DFT results

[r²SCAN+rVV10] Ba3AlO [Pm-3m, No. 221]: Re(ε) at 633 nm = 0.95, imaginary part of the relative permittivity at 633 nm = 9.2
[r²SCAN+rVV10] Bi3Se4 [C2/m, No. 12]: Re(ε) at 633 nm = 17, imaginary part of the relative permittivity at 633 nm = 12
[DFT (r2SCAN)] Y3Mg3RhCuAl [P-6, No. 174]: Re(ε) at 633 nm = -8.9, imaginary part of the relative permittivity at 633 nm = 20
[DFT (r2SCAN)] AuIn2 [C2/m]: Re(ε) at 633 nm = -18, imaginary part of the relative permittivity at 633 nm = 31